DFT results

## Pb4S2SeTe in I-4m2
MS-B86bl results
mean atomic volume: 29.7 Å³ per atom

## cubic GaN, -0.8% (001) biaxial strain
WC results
computed lowest direct band-gap energy E_dir: 1.576 eV
experiment: unstrained GaN (zincblende, F-43m): band gap 3.3 eV (0 K)